First-principles data

r2SCAN with half a core hole predicts that an O atom (neighbours Ga at 1.83 Å (which has 4 O), Zn at 2.16 Å (5 O), Zn at 2.18 Å (5 O), In at 2.19 Å (5 O); 3.35 Å from the defect) at an O vacancy (charge +2; the missing O was bonded to 2 In and 2 Zn; nearest metals Zn at 1.7 Å, In at 2.6 Å, Ga at 3.0 Å, Zn at 3.1 Å and Zn at 3.2 Å) in a-InGaZnO (In:Ga:Zn = 1:1:2) (remark: such values missed their lab check; a learned potential made the glass; includes a lasting rearrangement of the glass) has an O K-edge XANES onset shift (same atom, with defect minus without) of -0.64 eV and an O K-edge NEXAFS centroid shift referenced to the same atom without the defect of -0.01 eV.
HSE06 on r2SCAN geometries gives an O atom (bonded to 1 Ga and 3 Zn at 1.87 to 2.03 Å) in a-InGaZnO (In:Ga:Zn = 1:3:6) (defect-free quenched configuration #4) (remark: such values missed their lab check; a learned potential made the glass) a ¹⁷O NMR quadrupolar coupling parameter C_Q of -1.38 MHz.
ωB97M-V//ωB97X-D3(BJ) gives gaseous SiFBr2I (name: dibromofluoroiodosilane) an iodine 5p content of the orbital vacated by vertical electron removal of 83 %, a bromine 4p content of the orbital vacated by vertical electron removal of 16 % and an RMS radius of the orbital vacated by vertical ionization of 2.0 angstrom.
PBEsol (partly with r2SCAN force constants) + T-matrix and Boltzmann transport gives the Si_Al defect in zincblende AlP (charge +1, defect conc. 1E20 cm-3, w/o free-carrier scattering) (remark: the same calculation in r2SCAN missed its lab check on dopants that give free carriers; the defect's scattering is probably a little low) a κ_L (300 K, boundary MFP 20 nm) of 11.0 W/mK, a κ_L (300 K, boundary MFP 100 nm) of 24.8 W/mK and a κ_L (300 K, boundary MFP 1000 nm) of 49.0 W/mK.
rev-vdW-DF2 gives H2O adsorbed on Ru(0001) precovered with 1.3 PhEt per nm² (1.59 nm² cell, PhEt: ethylbenzene) (remark: this method missed its lab check on clean surfaces) an adsorption energy (negative values indicate binding) of -0.54 eV.
PBE0-D3(BJ) on r2SCAN+rVV10 geometries predicts that the reaction Al-O + H2O → Al-OH + H-O of one molecule with one Al-O bond in glassy Al₂O₃ (single 1.72 Å bond picked for low TS energy, attacked Al 4-fold coordinated by O, leaving O 3-fold coordinated by Al with its other bonds at 127° and 148° to this one) (remark: a learned potential made the glass; the attacked bond doesn't fully break; a higher saddle may lie on the way) has a theoretical transition-state band gap at Γ of 6.44 eV.
r2SCAN-D4//ωB97X-D3(BJ) predicts that the gas-phase dissociative ionization e⁻ + Pt(acac)2 → Pt(acac)⁺ + acac + 2 e⁻ (acac: acetylacetonato) (remark: not checked against measurements) has an E_th (thermochemical, 0 K) of 11.86 eV.
rev-vdW-DF2 gives SiCl on the (110) surface of molybdenum (remark: some starts fell apart, so it may be short-lived) a q_ads (Bader) of -0.37 e, an adsorption-induced work function change at a coverage of one adsorbate per 1.12 nm² of 0.30 eV and a maximum harmonic vibrational wavenumber of the adsorbate of 561 cm^-1.
scalar-relativistic MP2 predicts that an isolated pair of neutral P and As atoms (lowest electronic state found, relative to the separate atoms) (remark: not checked against measurements) has an interaction potential at an internuclear distance of 0.5 Å of 994.1 eV, an interaction potential at an internuclear distance of 0.6 Å of 557.9 eV, an interaction potential at an internuclear distance of 0.7 Å of 318.6 eV, an interaction potential at an internuclear distance of 0.8 Å of 193.1 eV, an interaction potential at an internuclear distance of 0.9 Å of 123.2 eV and an interaction potential at an internuclear distance of 1 Å of 80.68 eV.
rev-vdW-DF2//r2SCAN+rVV10 predicts that the etch step NF3(g) → F (on 1 Si) + NF2 (near the surface, with no covalent bond to it) (NF3 breaking its N-F bond) on bare (111) face of CoSi₂ whose outermost trilayer is Si–Co–Si (surface area of 1.10 nm² per cell) (remark: not checked against measurements; the path was followed in a higher electronic state) has an intrinsic activation energy (relative to the adsorbed reactant) of 0.17 eV, a ΔE_TS (relative to the separated reactants) of 0.05 eV, a reverse activation barrier, E_a,rev of 2.12 eV and an overall activation barrier (maximum energy increase from any state to a subsequent one) of 0.17 eV.
HSEsol gives interstitial F in bixbyite In2O3 [Ia-3] (in its lowest form at each charge) (remark: the supercell may bias an open shell's anisotropy; not checked against measurements) a lowest eigenvalue of the elastic dipole tensor in charge state 0 (positive for lattice expansion) of 4.8 eV, a median of the three elastic dipole tensor eigenvalues for the defect with charge 0 (positive when the crystal tends to expand) of 8.9 eV and a maximum eigenvalue of the elastic dipole tensor P_ij for q = 0 (positive = expansive) of 12.8 eV.
r2SCAN+rVV10//rev-vdW-DF2 predicts that CH₃CCH* -> CH₃CC* + H* on PtSi(011) with Si termination, in the b < a < c setting (remark: not checked against measurements) has a reaction energy at infinite separation of the adsorbed species of 0.44 eV.